Calculated properties

## a single Cu adatom at a B step (with a triangular microfacet), with Ti in every second site of its edge, of Cu(111)
transition-state theory on RPBE with PBEsol's prefactor results
remark: the same calculation in r2SCAN+rVV10 missed its lab check on barriers; the slab's magnetism may be an artefact; the added element's arrangement is assumed; only a scale, as the barrier is under 3 kT
intralayer hop rate per path on the terrace, 25 °C: 3.4e+11 s⁻¹
intralayer hop rate per path on the terrace, 100 °C: 4.9e+11 s⁻¹
intralayer hop rate per path on the terrace, 250 °C: 7.4e+11 s⁻¹
intralayer hop rate per path on the terrace, 400 °C: 9.3e+11 s⁻¹

## single Rh adatom at a B-type step on Rh(111) with Ru in every other edge site
transition-state theory on RPBE with PBEsol's prefactor results
remark: the same calculation in r2SCAN+rVV10 missed its lab check on barriers; the added element's arrangement is assumed
intralayer hop rate per path on the terrace, 25 °C: 3.2e+08 s⁻¹
intralayer hop rate per path on the terrace, 100 °C: 1.9e+09 s⁻¹
intralayer hop rate per path on the terrace, 250 °C: 1.5e+10 s⁻¹
intralayer hop rate per path on the terrace, 400 °C: 4.6e+10 s⁻¹

## a single Mo adatom at a close-packed step, with Ru in every second site of its edge, of Mo(110)
transition-state theory on r2SCAN+rVV10 results
remark: this method missed its lab check on barriers; the slab's magnetism may be an artefact; the added element's arrangement is assumed
intralayer hop rate per path on the terrace, 25 °C: 1.8 s⁻¹
intralayer hop rate per path on the terrace, 100 °C: 490 s⁻¹
intralayer hop rate per path on the terrace, 250 °C: 280000 s⁻¹
intralayer hop rate per path on the terrace, 400 °C: 9.6e+06 s⁻¹

## Ru monomer at a triangular-microfacet B step of Ru(0001) with every third edge atom replaced by Co
transition-state theory on RPBE with PBEsol's prefactor results
remark: the same calculation in r2SCAN+rVV10 missed its lab check on barriers; functionals disagree on its spin; the added element's arrangement is assumed
intralayer hop rate per path on the terrace, 25 °C: 43 s⁻¹
intralayer hop rate per path on the terrace, 100 °C: 6700 s⁻¹
intralayer hop rate per path on the terrace, 250 °C: 2.1e+06 s⁻¹
intralayer hop rate per path on the terrace, 400 °C: 5.1e+07 s⁻¹

## single adatom of Rh at a step of type A (square microfacet) on Ir(111)
transition-state theory on r2SCAN+rVV10 results
remark: this method missed its lab check on barriers
intralayer hop rate per path on the terrace, 25 °C: 7.5e+08 s⁻¹
intralayer hop rate per path on the terrace, 100 °C: 3.9e+09 s⁻¹
intralayer hop rate per path on the terrace, 250 °C: 2.5e+10 s⁻¹
intralayer hop rate per path on the terrace, 400 °C: 7.2e+10 s⁻¹